formula  symmetry  case  theory  remark  result
diffusion of Cr along the Σ9 (221)[1-10] symmetric tilt grain boundary of fcc Au  -  -  r2SCAN  this method missed its lab check  activation energy including any defect formation (along [1-10]) 0.98 eV; activation energy including any defect formation (along [11-4]) 1.01 eV
α-cristobalite SiO2(101) with 4.9 single silanols per nm²  -  band of the Hf-N stretch of N bonded to two C and Hf (mixed with the rock of CH3 bonded to C; skeletal bend at N bonded to two C and Hf; the highest in wavenumber of 3 such; one mode per cell) at the reacting site after the step O-H* + Hf(NEtMe)4 → O-Hf(NEtMe)3* + HNEtMe, 1.6 nm² cell  rev-vdW-DF2  such values missed their lab check in r2SCAN+rVV10; the product may have lower forms  harmonic wavenumber 562 cm-1
gas-phase oxidative addition of H2 to Rh(acac) to form RhH2(acac)  -  acac: acetylacetonate  ωB97X-D3(BJ)  a species has a lower, rearranged form  Hirshfeld charge on the Rh in the product 0.31 e
gaseous Hf(MeCp)Me3  -  -  PBE0-D3(BJ)  -  shortest Hf-C distance (centre to ligand) 2.216 Å; longest Hf-C distance (centre to ligand) 2.519 Å; intrinsic atomic orbital charge on the central Hf 1.47 e; Bader charge on the central Hf 2.27 e
Heusler InPd2Lu  -  r2SCAN lattice parameters and atomic positions  HSE06 + Boltzmann transport with a constant relaxation time  the same calculation in r2SCAN missed its lab check on Hall coefficients for a constant mean free path; the mean Hall coefficient's sign depends on the scattering that is assumed  ordinary weak-field Hall coefficient at 295 K (negative if electron-like) -0.028 ×10⁻¹⁰ m³/C
Al2Cu  I4/mcm, No. 140  interstitial Cl (Cl_i) diffusion  r2SCAN  not checked against measurements  migration barrier for diffusion in three dimensions (without zero-point energy) 2.05 eV; migration barrier for diffusion in three dimensions (with zero-point energy) 2.03 eV
O at an interstitial site in amorphous Ga-Zn oxide (Ga:Zn = 1:5 at. ratio)  -  site that at defect charge 0 hosts a peroxo group, with two O–Zn bonds of 1.99 and 2.02 Å from one O and two of 2.05 and 2.12 Å from the other  HSE06 (relaxed in HSE06)  a learned potential made the glass; not checked against measurements, and a related check on crystals missed; one site in one model  effective correlation energy U -0.01 eV
clean Mo(110) surface  -  dicarbonyl(methylcyclopentadienyl)(nitrosyl)molybdenum adsorbed on a full inhibitor layer of butanethiol (bound by BuSH → C4H9S* + ½ H2; 5.9 per nm²), less one molecule per cell,, in-plane cell area 1.54 nm², pressure of the gas 10 Pa  transition-state theory on r2SCAN+rVV10  not checked against measurements; it binds more strongly between the inhibitors; with estimated vibrations  log10 of the equilibrium fractional coverage by the intact molecule, ignoring reactions (250 °C) -8.9